Within SevenNet-l3i5 (machine-learned potential), Al1 Ga3 In2 N6 (No. 8) is found to have an E$_{f}$ of -0.44 eV atom⁻¹.
α-cristobalite SiO2 (P41212) was studied in DFT-LDA (remark: doubtful: it includes the strain energy of another functional's geometry), where its E$_{f}$ equals -3.13 eV atom⁻¹. Experiment gives it a formation enthalpy of -907.6 kJ/mol, or -3.1357 eV/atom (low-cristobalite, 298 K).
A 2D form of Pt2 S6 Sn1 (No. 162) (1 layer) was studied in HSE06@PBE, where its calculated energy band gap equals 2.88 eV.
A (001)-oriented film of Al9 Rh2 (about 9 Å thick, with Pt for the outermost Al) was studied in DFT-LDA, where its electron work function equals 4.72 eV.
The point defect Al$_{Pb}$ in lead scandium tantalum oxide (No. 38) (1 in 6) was studied in DFT (PBE), where its total spin magnetic moment of the cell equals 1 Bohr magnetons and its largest atomic spin magnetic moment equals 0.200 Bohr magnetons.
O8 Sn3 Zr1 (No. 121) was studied in MACE-MPA-0+D3(BJ) (machine-learned potential), where its highest Gamma-point phonon wavenumber of the calculated cell equals 709.8 cm⁻¹.
Within PET-OMat-S (machine-learned potential), niobium(IV) carbide(110) surface (No. 216) (5.1 Å film) is found to have a surface energy of 1.72 J/m2. Experimentally, NbC (Fm-3m) has a mean surface energy of 2.35 J/m².
HfZrSe2Te2 (P2/m) was studied in LDA+SOC, where its electronic density of states near the Fermi level (within about 0.2 eV) equals 0.203 states/eV per atom.